DFT results

1. RuNi3Ge2Si2 in Pm: PBE (remark: doubtful: it includes the strain energy of another functional's geometry) formation energy per atom -0.40 eV atom⁻¹
2. CoAg₃Cu₂ in P4mm, at 3 GPa: PBE magnetic moment per atom 0.25 μB/atom
3. thorium brannerite (ThTi₂O₆), +3% uniaxial strain along [001], other dimensions held: PBEsol lowest zone-center optical phonon frequency (negative if imaginary) 103.2 cm-1
4. diindium trioxide in R-3, +5.4% shear strain between [0001] and [11-20]: r2SCAN (remark: doubtful) reciprocal of the direction-averaged inverse hole effective mass 1.987 m₀